DFT results

formula	system	method	remark	result
surface reaction CH3CHCHC_ads → CH3CCHC_ads + H_ads on single-crystal Rh(111)	-	RPBE//rev-vdW-DF2	not checked against measurements	reaction energy relative to isolated adsorbed species, without coadsorbate interactions 0.14 eV
the reaction CH3NHCHCH* → CH3NCHCH* + H* on Co/Si-terminated CoSi(100)	-	r2SCAN+rVV10//rev-vdW-DF2	not checked against measurements; the slab's lower magnetic state isn't used	reaction energy relative to isolated adsorbed species, without coadsorbate interactions -0.02 eV
hydrogenated amorphous silicon carbon nitride (SiCN:H) with 21 at.% H (model composition Si46N32C26H28)	reaction Si-H + H2O → Si-OH + H2 of one molecule with one Si-H bond, at one 1.49 Å bond picked for a low transition state, with the attacked Si bonded to 1 H, 1 N and 2 C, and the leaving H to 1 Si	PBE0-D3(BJ) on r2SCAN+rVV10 geometries	the same calculation in r2SCAN+rVV10 missed its lab check on reaction energies; the glass is a bond-switching model; this glass's gap and easiest reactions may be those of defects	reaction energy (relative to the gas-phase molecule and pristine glass, by-product in the gas phase, negative if exothermic) -0.87 eV
H-capped silicon (100)-(2×1) surface, one H on each atom of the dimers	reaction Si-H* + butanal → Si-(butanal·H)*, 1.18 nm² cell	optB88-vdW//r2SCAN+rVV10	not checked against measurements	final-state energy with products adsorbed, relative to reactants at infinite separation -1.82 eV
dissociation of adsorbed SiCH3 into adsorbed CH3 and an adsorbed Si atom on Si-terminated TaSi2(10-12)	-	optB88-vdW//rev-vdW-DF2	not checked against measurements	reaction energy relative to isolated adsorbed species, without coadsorbate interactions 0.20 eV
BCl2(a) → BCl(a) + Cl(a) on the Mo(110) surface with a preadsorbed boron density of 23.2 atoms/nm²	1.12 nm² cell	rev-vdW-DF2	not checked against measurements	reaction energy relative to isolated adsorbed species, without coadsorbate interactions -0.78 eV
*BBB → *B2 + *B on NiSi2(111) (Si-terminated)	-	r2SCAN+rVV10//rev-vdW-DF2	not checked against measurements; the surface itself rearranges	reaction energy relative to isolated adsorbed species, without coadsorbate interactions 1.15 eV
reaction Al(Me-amd)(CH3)* → Al(Me-amd)* + CH3* on Ru(10-11)	Me-amd: N,N'-dimethylacetamidinate	rev-vdW-DF2	this method puts whole depositions too far uphill	reaction energy relative to isolated adsorbed species, without coadsorbate interactions -0.34 eV
amorphous HfO2 with 6.7×10¹⁴ OH/cm²	reaction Hf(NMe2)4 → HfC8H24N4(H)* (in which the surface's O-H bond parts, with what it took from the surface in brackets; Hf(NMe2)4 = tetrakis(dimethylamido)hafnium) at a full inhibitor layer of benzenethiol (bound by PhSH + OH* → C6H5S* + H2O; 4.2 per nm²), less one molecule per cell,, 1.19 nm² cell	ωB97M-V//r2SCAN+rVV10	not checked against measurements; one patch of a glass that a learned potential made	final-state energy with products adsorbed, relative to reactants at infinite separation -1.95 eV
amorphous Al2O3 with 7.2×10¹⁴ OH/cm²	reaction Mo(CO)6 → Mo(CO)5* + CO at a full inhibitor layer of iodoethane (bound by EtI + H* → C2H5* + HI; 4.5 per nm²), less one molecule per cell,, 1.11 nm² cell	HSE06-D3(BJ)//r2SCAN+rVV10	not checked against measurements; one patch of a glass that a learned potential made; the slab has a lower form	final-state energy with products adsorbed, relative to reactants at infinite separation 0.47 eV
Si27C18O45H54 supercell representing low-k OSG (SiCOH) with 2 terminal methyls per 3 Si	reaction Si-O + CH3OH → Si-OCH3 + H-O of one molecule with one Si-O bond, at one 1.63 Å bond picked for a low transition state and for a low product, with the attacked Si bonded to 4 O, and the leaving O to 2 Si at an angle of 126° to the bond	PBE0-D3(BJ) on r2SCAN+rVV10 geometries	the same calculation in r2SCAN+rVV10 missed its lab check on reaction energies; the glass is a bond-switching model	overall reaction energy from the free gas molecule and guest-free glass to the product (negative if downhill) -0.51 eV
Cu(111) with a terrace F density of 4.6 per nm²	etch step *CuF + *F → CuF2(g) (the Cu is an adatom, and takes F from the terrace), 0.88 nm² cell	rev-vdW-DF2//r2SCAN+rVV10	not checked against measurements; the open-shell product is less sure	reaction energy with the separated products as the final state 2.24 eV; desorption energy of the volatile product 2.72 eV
dissociation of adsorbed TiI2 into adsorbed TiI and an adsorbed I atom on Al-terminated γ-TiAl(110)	-	optB88-vdW//rev-vdW-DF2	this method puts whole depositions too far uphill	reaction energy relative to isolated adsorbed species, without coadsorbate interactions 0.62 eV
TiN(111) capped by 1 ML O in the next-layer N positions, with one in three O bearing H	reaction O-H* + Ta(NMe2)5 → O-Ta(NMe2)4* + HNMe2 (Ta(NMe2)5 = pentakis(dimethylamido)tantalum), 0.93 nm² cell	optB88-vdW//r2SCAN+rVV10	not checked against measurements; crowded by its periodic images	overall energy change of reaction from isolated reactants to isolated products -1.12 eV
bond scission in HCN* yielding CH* + N* on Si-terminated TiSi(210) (axes chosen so that b < c < a)	-	optB88-vdW//rev-vdW-DF2	not checked against measurements	reaction energy relative to isolated adsorbed species, without coadsorbate interactions -0.67 eV
dissociation of adsorbed ScCl into adsorbed Sc and adsorbed Cl on Al/Sc-terminated Al3Sc(111)	-	RPBE//rev-vdW-DF2	this method puts whole depositions too far uphill	reaction energy relative to isolated adsorbed species, without coadsorbate interactions 1.07 eV